DFT results

| compound | symmetry | theory | remark | top optical phonon [cm-1] |
|---|---|---|---|---|
| CoNiSi4 | P4/mmm | LDA | without LO-TO splitting | 446 |